When orthorhombic ZrNbO₄F (P222₁) is calculated with LDA, the calculated widest band gap in the vicinity of the Fermi level is 3.083 eV and the calculated E_LUMO − E_HOMO is 3.083 eV.